O at an interstitial site (Oᵢ) in Zr-Pt-Au compound ZrPtAu (Pnma, orthorhombic) was studied in r2SCAN, where its binding energy for single-O insertion equals 1.21 eV, its relaxation volume of one O interstitial equals 9.9 Å^3 and its total magnetic moment of the cell with one extra O atom relative to the pristine cell equals 0.00 Bohr magnetons.